formula & symmetry & system & theory & remark & result \\
\hline
Sc3Au2Cu & P-3m1 & Hf substituting for Sc (next to 4 Au and 4 Cu), 16.7% Hf & r2SCAN & - & lattice parameter a 4.718 Å; lattice constant c 11.64 Å; average nearest-neighbor distance at the 8-coordinate dopant site 2.848 Å; ΔV$_{atom}$/V$_{atom}$ -0.017 % \\
ε-InSe & - & Fe$_{\mathrm{Se}}$ (site 1 of 2), 25% Fe & r²SCAN+SOC & doubtful: the moment doesn't fit the electron count, so bands are partly filled on this k-mesh & net μ$_{spin}$ per cell 2.653 μ_B; maximum local spin moment 2.967 μ_B; largest absolute orbital contribution to an atom's magnetic moment 0.075 μ_B \\
(11$\bar{2}$0)-oriented La$_6$Ag$_2$Zn surface & P$\bar{3}$m1 & 10.9 Å film & r2SCAN & - & WF 2.9 eV \\
Ba$_3$W$_2$O$_9$ & R$\bar{3}$c & Mg$_{\mathrm{W}}$, 1 in 4 & r2SCAN & - & lattice parameter a 10.31 Å; lattice constant c 13.63 Å; average nearest-neighbor distance at the 3-coordinate dopant site 1.982 Å; ΔV$_{atom}$/V$_{atom}$ 0.360 % \\